| Formula | System | Theory | Remark | Result |
|---|---|---|---|---|
| polar orthorhombic HfO2 (space group Pca2_1) with 6.25% of the cations replaced by Y and 6.25% by Nb | biaxially strained (0%) (001) film, single Hf28Y2Nb2O64 SQS, coherent polarization reversal through the tetragonal structure | LDA | not checked against measurements | switching barrier Eb 64.0 meV per formula unit; reaction energy of polarization switching, E_final − E_initial, without dopant rearrangement -3.2 meV per formula unit; switched charge density along c divided by two (Ps) 56.4 μC cm⁻² |
| Ti-doped polar orthorhombic Hf0.75Zr0.25O2 (Pca2₁) with Ti on 3.12% of cation sites | cell relaxed to zero stress, single Hf23Zr8TiO64 SQS, all units switched together through Pbcm, oxygen penetrating the cation planes | HSE06 on r2SCAN+rVV10 geometries | not checked against measurements | switching barrier Eb 181.4 meV per formula unit |
| wz-AlN:Zn,Ti with 8.33% Zn and 8.33% Ti as percentages of all cation sites | (0001) layer, +2% biaxial strain, one quasi-random Al40Zn4Ti4N48 structure, lowest polarization-inversion path found with no constraint on the path, 48 formula units | GGA-PBEsol | not checked against measurements | switching barrier Eb 69.9 meV per formula unit |
| wz-AlN:Be,Ti with 8.33% Be and 8.33% Ti as percentages of all cation sites | stress-free, single Al40Be4Ti4N48 special quasirandom structure, lowest-barrier path found without constraints for polarization reversal in 48 formula units | GGA-PBEsol | not checked against measurements | switching barrier Eb 74.1 meV per formula unit |
| polar orthorhombic (Pca21) ZrO2 | (011) film, 0% biaxial strain, lowest-barrier unconstrained switching path found, 32 f.u. | r2SCAN+rVV10 | not checked against measurements | switching barrier Eb 43.2 meV per formula unit |
| wz-AlN:B,La with 8.33% B and 8.33% La as percentages of all cation sites | stress-free, single Al40B4La4N48 special quasirandom structure, lowest-barrier path found without constraints for polarization reversal in 48 formula units | r2SCAN+rVV10 | not checked against measurements | switching barrier Eb 56.2 meV per formula unit |
| polar orthorhombic (Pca21) Hf0.5Zr0.5O2 with Sc on 6.25% of the cation sites and H on 3.12% of the anion sites | stress-free, one quasi-random Hf15Zr15Sc2O62H2 cell, lowest unconstrained path found for polarization reversal in 32 formula units | r²SCAN | not checked against measurements | switching barrier Eb 53.2 meV per formula unit |
| nitrogen-doped polar orthorhombic Hf0.5Zr0.5O2 (space group Pca2_1), N on 3.12% of anion sites, compensating V_O on 1.56% of O sites | biaxially strained (0%) (001) film, single Hf16Zr16O61N2 SQS, coherent polarization reversal through the tetragonal structure | HSE06 on r2SCAN+rVV10 geometries | not checked against measurements; the tetragonal structure is distorted | switching barrier Eb 50.9 meV per formula unit |
| HfO2:Y (Pca2₁, 6.25% cation-site substitution, 1.56% of O sites vacant for charge balance) | (111) film, +1% biaxial strain, Hf30Y2O63 SQS cell, homogeneous polarization switching with polar and spacer layers interchanged | r²SCAN | not checked against measurements; another path to the same state is lower | switching barrier Eb 65.5 meV per formula unit |
| polar orthorhombic HfO2 (space group Pca2_1) with 3.12% of the cations replaced by Sr and 6.25% by Nb | stress-free, single Hf29Nb2SrO64 special quasirandom structure, lowest-barrier path found without constraints for polarization reversal in 32 formula units | r2SCAN+rVV10 | not checked against measurements | switching barrier Eb 56.8 meV per formula unit |
| wurtzite AlN with oxygen substituted on 6.25% of anion sites and a compensating cation-vacancy concentration of 2.08% of cation sites | (0001) film at -2% biaxial strain, Al47N45O3 cell, lowest unconstrained path found for polarization reversal in 48 formula units | r2SCAN+rVV10 | not checked against measurements | switching barrier Eb 91.6 meV per formula unit |
| polar orthorhombic (Pca21) Hf0.75Zr0.25O2 with Ga on 12.5% of the cation sites and compensating vacancies on 3.12% of the O sites | stress-free, one quasi-random Hf21Zr7Ga4O62 cell, uniform polarization reversal with the polar and spacer layers swapping roles | GGA-PBEsol | not checked against measurements | switching barrier Eb 59.1 meV per formula unit; reaction energy of polarization switching, E_final − E_initial, without dopant rearrangement 47.6 meV per formula unit; switched charge density along c divided by two (Ps) 41.1 μC cm⁻² |
| Hf0.5Zr0.5O2 in the polar orthorhombic Pca2_1 structure with La replacing 6.25% and Ce replacing 3.12% of the cations, charge-balanced by vacancies on 1.56% of the O sites | cell relaxed to zero stress, single Zr15Hf14La2CeO63 SQS, all units switched together through Pbcm, oxygen penetrating the cation planes | GGA-PBEsol | not checked against measurements | switching barrier Eb 137.8 meV per formula unit; reaction energy of polarization switching, E_final − E_initial, without dopant rearrangement 0.2 meV per formula unit; switched charge density along c divided by two (Ps) 68.8 μC cm⁻² |
| ZrO2:Ga (Pca2₁, 6.25% cation-site substitution, 1.56% of O sites vacant for charge balance) | (001)-oriented film at -2% epitaxial strain, biaxial, one Zr30Ga2O63 special quasirandom structure, uniform switching through the Pbcm phase, oxygen ions passing through the cation planes | HSE06 on r2SCAN+rVV10 geometries | not checked against measurements | switching barrier Eb 136.4 meV per formula unit |
| polar orthorhombic (Pca21) ZrO2 with La on 6.25% of the cation sites and compensating vacancies on 1.56% of the O sites | (001) film at -3% biaxial strain, one quasi-random Zr30La2O63 cell, lowest unconstrained path found for polarization reversal in 32 formula units | GGA-PBEsol | not checked against measurements; the path passes a structure below both polar states | switching barrier Eb 23.2 meV per formula unit |
| nitrogen-doped polar orthorhombic HfO2 (space group Pca2_1), N on 3.12% of anion sites, compensating V_O on 1.56% of O sites | film normal (001), -2% biaxial strain, Hf32O61N2 supercell, collective polarization reversal through Pbcm (No. 57), oxygen crossing the cation planes | GGA-PBEsol | not checked against measurements | switching barrier Eb 154.9 meV per formula unit; reaction energy of polarization switching, E_final − E_initial, without dopant rearrangement 21.1 meV per formula unit; switched charge density along c divided by two (Ps) 66.4 μC cm⁻² |